Simulation summary

Within r2SCAN+rVV10, IInS$_4$Sb$_2$ (space group C2/m) is found to have a calculated band gap of 1.04 eV.
La$_6$PSb$_2$Te$_3$ (space group C2/m) was studied in r2SCAN+rVV10, where its electrons per atom (filled shells, La 5d) equals 2.1, its electrons per atom (filled shells, La 4f) equals 0.2, its band centre from the Fermi level (filled shells, La 4f) equals -2.13 eV, its electrons per atom (filled shells, Sb 5s) equals 1.5, its band centre from the Fermi level (filled shells, Sb 5s) equals -9.22 eV and its electrons per atom (filled shells, Sb 5p) equals 3.7.
MnSO$_4$·4H$_2$O (space group P2$_1$/c) was studied in HSE06, where its calculated band gap equals 5.55 eV.
SrMg2Br6 (space group P-31m) was studied in HSE06, where its calculated least direct gap equals 5.48 eV, its calculated band gap with spin-orbit coupling equals 5.35 eV and its calculated least direct gap with spin-orbit coupling equals 5.35 eV.
Within r²SCAN, the Ca-Ir-Ga-Al compound CaIrGaAl$_3$ (space group Pmma) is found to have a states at Fermi level with spin-orbit coupling of 0.26 per eV per atom.
Within r²SCAN, the hafnium titanium palladium nitride Hf$_2$TiPdN (space group P4/mmm) is found to have a states at the Fermi level per eV per atom of its element (Hf 5d) of 0.39, a states at the Fermi level per eV per atom of its element (Ti 3d) of 0.80, a states at the Fermi level per eV per atom of its element (Pd 4d) of 0.21 and a states at the Fermi level per eV per atom of its element (N 2p) of 0.030.
AsSb (space group R$\bar{3}$m) was studied in r2SCAN+rVV10, where its mean Bader charge (Sb) equals 0.31 e and its mean Bader charge (As) equals -0.31 e.
Within r2SCAN+rVV10 shifted to the HSE06 gap, C$_{15}$H$_{13}$NO$_2$ (space group P$\bar{1}$) is found to have a refractive index at long wavelengths of 2.09, an electronic permittivity of 4.35, a refractive index at 589 nm of 2.60, a birefringence at long wavelengths of 1.068, a birefringence at 589 nm of 2.045 and an onset of direct absorption at 1 per μm of 2.29 eV.
the lanthanum ruthenium iridium bromide La$_6$RuIr$_2$Br$_3$ (space group C2/m) was studied in r2SCAN+rVV10, where its resistivity times mean free path along worst axis equals 320 ×10⁻¹⁶ Ω m².
Within r²SCAN, the Ca-Y-Pt-Zn compound CaYPtZn (space group Amm2) is found to have an interband ε2 (0.5 eV) of 71, an interband ε2 (0.75 eV) of 67, an interband ε2 (1 eV) of 50, an interband ε2 (1.25 eV) of 34, an interband ε2 (1.5 eV) of 19 and an interband ε2 (2 eV) of 13.
Within r2SCAN+SOC, the calcium gallium antimonide Ca$_{11}$GaSb$_9$ (space group Iba2) is found to have a valence spin splitting of 5 meV, a valence spin splitting coefficient α of 0.07 eV Å and a conduction spin splitting of 5 meV.
Within r²SCAN, the Ta-Mn-Al compound TaMnAl (space group Imma) is found to have a largest spin moment within a sphere of 2.92 μB and a best other order less best altermagnet of -4.1 meV per magnetic atom.
Within r²SCAN, the silver gold sulfide Ag$_3$AuS$_2$ (space group R32) is found to have a shear modulus of 4.9 GPa, a Young's modulus of 14.3 GPa, a Poisson ratio of 0.45, a density of 6.81 g/cm³, a hydrostatic bulk modulus of 46.8 GPa and a universal anisotropy index of 6.8. In the lab, Ag3AuS2 (uytenbogaardtite, R-3c) shows a density of 8.45 g/cm³ (calculated from cell, X-ray).
Within r²SCAN, Ti5ZnSb3 (space group P63/mcm) is found to have a mean Bader charge (Ti) of 1.09 e, a mean Bader charge (Zn) of -0.90 e and a mean Bader charge (Sb) of -1.51 e.
Within r²SCAN, recoil-free γ-ray resonance absorption by antimony-121 in AsRuSb (space group P2$_1$/c) is found to have an isomer shift against InSb (Sb) of -0.22 mm/s, a quadrupole coupling (Sb) of 12.33 mm/s, a field gradient Vzz (Sb) of -28.1 ×10²¹ V/m² and a field gradient's asymmetry (Sb) of 0.64.
Within r²SCAN, As$_2$EuK$_3$O$_8$ (space group P2$_1$/m) is found to have a magnetisation of 0.32 T.